1. a free-standing (010) film of 6 cation layers cut from monoclinic (P21/c) HfO2, with 1 H2O taken up on each face per 26 Å² cell: r²SCAN+rVV10 (remark: not checked against measurements; sensitive to the arrangement of H) expansion (+) or contraction (−) of the 1–2 cation layer spacing relative to bulk (numbering starts at the face with the higher vacuum level) -0.1 %, expansion (+) or contraction (−) of the 2–3 cation layer spacing relative to bulk (numbering starts at the face with the higher vacuum level) 0.3 %, expansion (+) or contraction (−) of the 3–4 cation layer spacing relative to bulk (numbering starts at the face with the higher vacuum level) -0.1 %, expansion (+) or contraction (−) of the 4–5 cation layer spacing relative to bulk (numbering starts at the face with the higher vacuum level) 0.3 %, expansion (+) or contraction (−) of the 5–6 cation layer spacing relative to bulk (numbering starts at the face with the higher vacuum level) 0.1 %